Calculated properties

formula  system  theory  remark  result
thermal ALD of TaSi2 on Si-terminated TaSi2(10-12) from Ta((CH3)3CN)(N(CH3)2)3, then Si2H6  doses: 10 Pa for 2 s then 100 Pa for 10 s, with 5 s purges  a mean-field microkinetic model on rev-vdW-DF2 (worse than guessing on published processes)  this model missed its lab check; growth from the precursor alone may be false; the model has no sink for the precursor's carbon, so any that stays limits growth; saturation is unsure, as dense layers rebuild the surface; no growth of TaSi2, with solid SiC favoured; that may be false, as this functional puts deposition too far uphill  net growth per cycle (GPC) of Si at 200 °C 0.00 atoms/nm²; net growth per cycle (GPC) of Ta at 200 °C 0.00 atoms/nm²
thermal ALD of TiSi on Si-terminated TiSi(210) (axes b < c < a) from TiCl4, then SiH3N(CH3)2  doses: 10 Pa for 2 s then 100 Pa for 10 s, with 5 s purges  a mean-field microkinetic model on r2SCAN+rVV10//rev-vdW-DF2 (worse than guessing on published processes)  this model missed its lab check; saturation is unsure, as dense layers rebuild the surface; no growth of TiSi, with solid C favoured; that may be false, as this functional puts deposition too far uphill  net growth per cycle (GPC) of Si at 400 °C 0.00 atoms/nm²; net growth per cycle (GPC) of Ti at 400 °C 0.00 atoms/nm²
WSi₂ film grown by thermal ALD from successive WOF₄, SiCl₄ and H₂ exposures, in that order, on Si-terminated tetragonal-phase WSi₂(112)  doses: 10 Pa for 2 s then 100 Pa for 10 s then 100 Pa for 10 s, with 5 s purges  a mean-field microkinetic model on rev-vdW-DF2 (worse than guessing on published processes)  this model missed its lab check; some by-products' volatility is assumed; saturation is unsure, as dense layers rebuild the surface; no growth of WSi2, with solid SiO2 favoured; that may be false, as this functional puts deposition too far uphill  net growth per cycle (GPC) of Si at 100 °C 0.00 atoms/nm²; net growth per cycle (GPC) of W at 100 °C 0.00 atoms/nm²
thermal ALD of TiSi2 on Si-terminated C54-TiSi2(111) from TiCl4, then SiH3N(CH3)2  doses: 10 Pa for 2 s then 100 Pa for 10 s, with 5 s purges  a mean-field microkinetic model on r2SCAN+rVV10//rev-vdW-DF2 (worse than guessing on published processes)  this model missed its lab check; some by-products' volatility is assumed; saturation is unsure, as dense layers rebuild the surface; no growth of TiSi2, with solid SiC favoured; that may be false, as this functional puts deposition too far uphill  net growth per cycle (GPC) of Si at 200 °C 0.00 atoms/nm²; net growth per cycle (GPC) of Ti at 200 °C 0.00 atoms/nm²; net growth per cycle (GPC) of Si at 300 °C 0.00 atoms/nm²; net growth per cycle (GPC) of Ti at 300 °C 0.00 atoms/nm²; net growth per cycle (GPC) of Si at 400 °C 0.00 atoms/nm²; net growth per cycle (GPC) of Ti at 400 °C 0.00 atoms/nm²